1. Co (Fm-3m), C-O interstitial pair, 108-site supercell, 2.58 Å apart, sharing 2 host neighbours, C beside 6 Co, O beside 6 Co, antiparallel moments: r²SCAN C magnetic moment 0.16 μ_B, O magnetic moment 0.19 μ_B